Computed values

monoclinic ZrO2 (P21/c), In on Zr's site, charge +1, spin 1, about C1 symmetry, nucleus: In with 6 O at 2.08 to 2.34 Å, part of the defect, 2.21 Å from the atom with the most spin by r2SCAN on HSE06 geometries (remark: a lower, rearranged state exists) -> C_Q(¹¹⁵In) 126 MHz, site spin magnetisation (Voronoi-cell integration) -0.004 electrons
InGaZnO4 (P2/m), Co on Ga's site, Ga and Zn ordered in rows, charge -1, spin 3/2, about Cs symmetry, nucleus: In with 6 O at 2.15 to 2.22 Å, 3.6 Å from the atom with the most spin, mean of 2 alike by PBEsol on HSE06 geometries -> C_Q(¹¹⁵In) 153 MHz, site spin magnetisation (Voronoi-cell integration) 0.002 electrons
cubic In2O3, nitrogen atom occupying an oxygen lattice site paired with a zinc atom occupying an indium lattice site (N_O–Zn_In), charge +3, spin 1/2, on the In site with 6 O at a mean 2.19 Å, about C1 symmetry, nucleus: In with 6 O at 2.11 to 2.29 Å, 3.1 Å from the atom with the most spin by r2SCAN on HSE06 geometries -> C_Q(¹¹⁵In) 195 MHz, site spin magnetisation (Voronoi-cell integration) 0.008 electrons